Calculated properties

Tl2AlF5 (space group P4/mmm); r²SCAN+rVV10; theoretical band-gap energy: 4.05 eV